Computed values

Crystal  Space group  Case  Functional  Remark  Result
silanol-terminated SiO<sub>2</sub> (α-cristobalite, (101) face) with 4.9 single ≡Si–OH sites per nm²  -  N atom (in C16H41N4Nb; bonded to C and Nb) of reacted Nb(NtBu)(NEt2)3 (turned into C16H41N4Nb (with H2 from the slab, on O)), at a coverage of 0.61/nm²  HSE06 ΔSCF on r²SCAN+rVV10 geometries  its lab check passed, but had no case like this; other products may be lower  core-level N 1s binding energy (from the vacuum level of the adsorbate-free surface, calibrated to one measured line) 403.20 eV
an extra Rh atom in amorphous Ti35Al15N50  -  relaxed from the largest voids, mean over sites  r2SCAN  not checked against measurements; a learned potential made the glass  solution energy (against bulk Rh) 0.84 eV
electron-impact ion-pair formation from gas-phase MoO<sub>2</sub>Cl(OH) giving MoOCl(OH)⁺ and O⁻  -  -  ωB97M-V//ωB97X-D3(BJ)  not checked against measurements  thermochemical threshold energy at 0 K 13.24 eV
MgO  Fm-3m  Al on Mg's site, charge +1, no free-carrier scattering, 1e20 defects/cm³  PBEsol (partly with r²SCAN force constants) + T-matrix and Boltzmann transport  the same calculation in r2SCAN missed its lab check on dopants that give free carriers  lattice thermal conductivity at 300 K (with only the defect's mass change) 54.1 W/(m K)
TiSi<sub>2</sub> (titanium disilicide)  Fddd  C54 phase, b < a < c, uniaxial tension along [011], all other stress components relaxed  r2SCAN  past the first instability in r2SCAN  transverse strain (along [100], at 12.5% tensile strain) -1.0 %; transverse strain (along [100], at 15% tensile strain) -1.3 %; transverse strain (along [100], at 17.5% tensile strain) -1.7 %; transverse strain (along [100], at 20% tensile strain) -2.2 %
Si–O bond cleavage in Si(OH)<sub>3</sub>-OSiH<sub>3</sub> (a cluster model of SiO<sub>2</sub>) by HF<sub>2</sub>⁻ in aqueous solution  -  1 further explicit water, etchant at 1 mol/L, associative path  DLPNO-CCSD(T)/CBS//B3LYP-D4 plus ωB97M-V/SMD solvation  this method missed its lab check; with so few waters the separated reactants lie too high, so the etchant seems too reactive  Gibbs energy of the reactant complex relative to the separated reactants (25 °C) 8.6 kJ/mol; Gibbs energy of the first transition state relative to the separated reactants (Si-F forms, 25 °C) 37.3 kJ/mol; Gibbs energy of the intermediate relative to the separated reactants (adduct, 25 °C) 23.9 kJ/mol; Gibbs energy of the second transition state relative to the separated reactants (Si-O breaks and H transfer, 25 °C) 41.0 kJ/mol; Gibbs energy of the product complex relative to the separated reactants (25 °C) 9.2 kJ/mol
wurtzite cadmium monosulfide  -  chlorine dopant on a sulfur site, chemical potentials referenced to the elemental phases  r²SCAN+rVV10 with HSE06 band edges  not checked against measurements  formation energy with Fermi level in mid gap -0.82 eV; most stable charge with Fermi level in mid gap 1 e
2×1-reconstructed Si(001) with all other surface sites terminated by H  -  reaction SiF4(g) → SiF3* + F* (dissociative adsorption) at the two atoms of one dimer (bare Si and bare Si), cell area 2.36 nm²  r²SCAN+rVV10  not checked against measurements  adsorption energy before reaction (negative if bound) -0.28 eV; reaction energy (from the separated reactants to the product) -1.99 eV
GaN (gallium mononitride)  -  complex of a fluorine dopant on a nitrogen site and a vacancy on the gallium sublattice, charge 0, spin 1/2, about C1 symmetry, nucleus: Ga with 4 N at 1.92 to 1.95 Å, 1.92 Å from the atom with the most spin  DD-PBE0 on HSE06 geometries  -  quadrupole coupling eQVzz/h of ⁶⁹Ga -10.5 MHz; net spin on the atom (in its Voronoi cell) -0.003 electrons
a-InGaZnO (In:Ga:Zn = 1:1:4)  -  O atom (bonded to 4 Zn at 1.94 to 2.27 Å), quenched structure 3, no defects  LAK on r²SCAN geometries  such values missed their lab check; a learned potential made the glass; the sign means little, as η is near 1  quadrupole coupling C_Q of ¹⁷O -2.14 MHz
RhCl2 adsorbed on Rh(111)  -  -  r²SCAN+rVV10//rev-vdW-DF2  the same calculation in rev-vdW-DF2 missed its lab check; the slab's lower magnetic state isn't used  formation energy (against Rh(s), HCl(g) and H2(g)) -1.59 eV
hydrogen interstitial in the subsurface region of NiSi<sub>2</sub>(111) (Si-terminated)  -  areal hydrogen concentration 2.0 nm⁻², lowest-energy configuration with the atom in the first 2.58 Å below the surface  RPBE on rescaled rev-vdW-DF2 geometries  the same calculation in rev-vdW-DF2 missed its lab check on pure metals  absorption energy (H taken from gaseous ½ H2, negative if exothermic) 1.20 eV; energy relative to H on the surface 1.42 eV